{"formula": "La₃CrIn₃Ge₂", "sg": "P6̄2m", "xc": "r2SCAN meta-GGA", "mean Bader basin volume V_Bader of La [Å³]": 24.0, "mean Bader basin volume V_Bader of Cr [Å³]": 18.0, "mean Bader basin volume V_Bader of In [Å³]": 26.7, "mean Bader basin volume V_Bader of Ge [Å³]": 28.6}
{"formula": "Tl₂AcSbTe₄", "sg": "P2/m", "xc": "r2SCAN+rVV10 shifted to the HSE06 gap", "static index of refraction (electronic only)": 3.83, "optical permittivity ε_opt": 14.6, "refractive index n (λ = 589 nm)": 5.71, "long-wavelength birefringence": 0.098, "birefringence at 589 nm": 0.257, "direct-transition absorption onset at α = 1 × 10⁴ cm⁻¹ [eV]": 1.35}
{"formula": "C₁₆H₁₂CdO₅", "sg": "P2/c", "xc": "r2SCAN meta-GGA", "r2SCAN band gap without spin-orbit coupling [eV]": 1.95}
{"formula": "Ra₂LaPtO₆", "sg": "Fm3̄m", "xc": "r2SCAN meta-GGA", "d_NN(Pt–O) [Å]": 1.99, "d_NN(La–O) [Å]": 2.34, "d_NN(Ra–O) [Å]": 3.07}